DFT results

Crystal & Symmetry & Case & Functional & Remark & Density of electronic states g(E) within roughly 0.4 eV on either side of the Fermi level [states/eV per atom] \\
\hline
Ti4Co3Ni5Sn4 & P-43m & - & DFT (PBE) & doubtful: the average over energy may be far from the value at the Fermi level itself, and can even change the other way & 0.889 \\
rock-salt ZrN & - & - & r²SCAN+rVV10 & - & 0.311 \\
Ti8CN3 & No. 21 & under 8 GPa pressure & r²SCAN+rVV10 & - & 0.444 \\
nickel cobalt sulfide NiCo2S4 & No. 227 & - & optB88-vdW & - & 0.525 \\